Simulation summary

At the r2SCAN+SOC level, Cd2As3I [C2/c] (remark: The undoped crystal's own electrons and holes change the coefficient by 10 μV/K or more up to 10¹⁸ per cm³ at 900 K, and the second set's often at heavier doping and lower temperature too. Those values hang on the gap, and on giving electrons and holes the same relaxation time. r2SCAN usually makes a gap too narrow. HSE06 gives these bands a gap of 1.44 eV) shows a Seebeck coefficient α at 600 K without doping of -518 μV K⁻¹ and a Seebeck coefficient α at 900 K without doping of -394 μV K⁻¹.
At the r2SCAN+SOC level, stannite Cu2ZnSiTe4 (remark: The undoped crystal's own electrons and holes change the coefficient by 10 μV/K or more up to 10¹⁹ per cm³ at 600 K and up to 10¹⁹ at 900 K, and the second set's often at heavier doping and lower temperature too. Those values, of which some even have their sign reversed, hang on the gap, and on giving electrons and holes the same relaxation time. r2SCAN usually makes a gap too narrow. HSE06 gives these bands a gap of 0.84 eV) shows a Seebeck tensor component S_aa at room temperature without doping of -214 μV K⁻¹, a Seebeck tensor component S_aa at 600 K without doping of -142 μV K⁻¹, a Seebeck tensor component S_aa at 900 K without doping of -107 μV K⁻¹, an intrinsic S_cc(300 K) of -121 μV K⁻¹, an intrinsic S_cc(600 K) of -52 μV K⁻¹ and an intrinsic S_cc(900 K) of -20 μV K⁻¹.
At the HSE06+SOC level, HgAl2Te4 [I-4] shows a Seebeck coefficient α at 900 K without doping of -504 μV K⁻¹.
At the r2SCAN+SOC level, TaS4 [C2/c] (remark: The undoped crystal's own electrons and holes change the coefficient by 10 μV/K or more up to 10¹⁸ per cm³ at 600 K and up to 10¹⁹ at 900 K, and the second set's often at heavier doping and lower temperature too. Those values hang on the gap, and on giving electrons and holes the same relaxation time. r2SCAN usually makes a gap too narrow. HSE06 gives these bands a gap of 1.29 eV) shows a Seebeck coefficient α at 600 K without doping of -14 μV K⁻¹ and a Seebeck coefficient α at 900 K without doping of 3 μV K⁻¹.